Computed values

Hf at the Σ19 (116)[1-10] symmetric tilt grain boundary in bcc Mo, substituting on the most open Mo site, one solute atom per 0.61 nm² | r2SCAN meta-GGA (remark: this method missed its lab check) | impurity segregation energy with respect to the substitutional position in bulk Mo (negative = attractive): -1.08 eV